Simulation summary

Q: What does GGA-PBE give for TiMo₃N₄ (C2/m)?
A: The calculated energy gap is 0.0 eV.

Task: estimate the GGA-PBE result for WMoN2 (P63/mmc) (+1.6% biaxial strain in the (0001) plane, other dimensions held).
Answer: density of states N(E) averaged over approximately E_F ± 0.2 eV 0.382 states/eV per atom, total energy per atom referenced to zero strain 12.23 meV/atom and mean biaxial stress (tension positive) 12.38 GPa

Q: What does GGA-PBE give for calcite-type manganese(II) carbonate ((10-10) plane strained biaxially by -1.5%, remaining dimensions unchanged)?
A: The conduction-band effective mass is 1.51 m_e.

Q: What does MEAM (force field) give for FePd (iron palladium) (R-3m) (-3% (0001) biaxial strain)?
A: The mean atomic volume is 13 Å³ per atom.

Task: estimate the GGA-PBE result for Fe₅Co₂ (Fmmm).
Answer: longest Fe bond length in the first coordination shell 2.474 Å

Q: What does r²SCAN give for Cd₇Ge (P4/mmm)?
A: The a is 4.403 Å, the c lattice constant is 8.899 Å, the crystallographic density D_x is 8.274 g/cc and the mean distance to the closest neighbouring atom is 3.113 Å.

Q: What does GGA-PBEsol give for CdZnO₂ (P3m1) (-1.5% (0001) biaxial strain)?
A: The total energy per atom referenced to zero strain is 2.961 meV/atom and the mean biaxial stress (tension positive) is -2.141 GPa.

Task: estimate the SevenNet-0 (machine-learned potential) result for delta-tungsten monocarbide ([1-100], [11-20] shear strain component = +2.4%).
Answer: lowest optical phonon frequency at Γ (imaginary shown as negative) 400.0 cm-1